DFT results

Compound	Case	Method	Remark	Isotropic ⁶⁹Ga hyperfine coupling a [MHz]	Axial ⁶⁹Ga hyperfine coupling b (A∥ = a + 2b) [MHz]
zinc-blende gallium(III) phosphide	nitrogen-vacancy pair (N_P–V_P), charge 0, spin 1/2, about C1 symmetry, nucleus: Ga with 4 P at 2.36 to 2.37 Å, 3.93 Å from the atom with the most spin	r2SCAN on HSE06 geometries	this charge is never the stable one; the isotropic part lacks core polarization; in a test radical the isotropic part was over 25% off the all-electron value	80.2	4.62